We ran optB86b-vdW on HfTi4MoN6 in No. 12 and found that its electronic density of states near the Fermi level (within about 0.4 eV) is 0.421 states/eV per atom.
We ran N12 on neutral Ag on the Au site (next to 4 Ag and 8 Au) in Au2Ag in No. 141 (supercell of 24 atoms) (remark: doubtful) and found that its electronic density of states near the Fermi level (within about 0.4 eV) is 0.299 states/eV per atom.
We ran HSEsol on ZrCo3Si2 in No. 191 and found that its electronic density of states near the Fermi level (within about 0.4 eV) is 0.329 states/eV per atom.
When a neutral Ni vacancy in Hf2RhNiCu2Al2 in P-4m2 (32-atom cell) is calculated with r2SCAN, the electronic density of states near the Fermi level (within about 0.4 eV) is 0.507 states/eV per atom.
We ran PBEsol on Br substituting for Se (next to 3 Mo and 1 Y) in YMo6Se8 in R-3 (1 in 16) and found that its electronic density of states near the Fermi level (within about 0.4 eV) is 0.271 states/eV per atom.
When Nb substituting for Mo in Mo2RhCo in P4/mmm (1 in 16) is calculated with HISS (remark: doubtful: the cell isn't fully relaxed), the electronic density of states near the Fermi level (within about 0.4 eV) is 0.418 states/eV per atom.
We ran PBEsol on neutral Co on the Zn site in CoPd6Zn in No. 123 (supercell of 32 atoms) and found that its electronic density of states near the Fermi level (within about 0.4 eV) is 1.198 states/eV per atom, its near-EF spin polarization is -40.42 %, its total magnetic moment per cell is 15.34 Bohr magnetons and its maximum spin magnetic moment on a single atom is 2.082 Bohr magnetons.
When Nb substituting for Hf (site 1 of 3) in Hf3VS8 in P2/m (1 in 6) is calculated with r2SCAN+D3(BJ)-ATM, the electronic density of states near the Fermi level (within about 0.4 eV) is 0.311 states/eV per atom, the near-EF spin polarization is 66.62 %, the total magnetic moment per cell is 2.848 Bohr magnetons and the maximum spin magnetic moment on a single atom is 1.309 Bohr magnetons.
We ran HSE06 on pyrochlore Lu2Ru2O7 and found that its electronic density of states near the Fermi level (within about 0.4 eV) is 0.009 states/eV per atom and its maximum spin magnetic moment on a single atom is 1.419 Bohr magnetons.
We ran HISS on Cl substituting for S in TiSn3S4Te4 in C2/m (1 in 12) and found that its electronic density of states near the Fermi level (within about 0.4 eV) is 0.166 states/eV per atom.
When a neutral P vacancy (next to 3 Hf and 6 Rh) in HfRhP in P31m (27-atom cell) is calculated with PBEsol, the electronic density of states near the Fermi level (within about 0.4 eV) is 0.482 states/eV per atom.
We ran r2SCAN+SOC on Sn substituting for As (next to 3 Ga and 1 In) in InGa3N2As2 in Pm (1 in 8) and found that its electronic density of states near the Fermi level (within about 0.4 eV) is 0.118 states/eV per atom.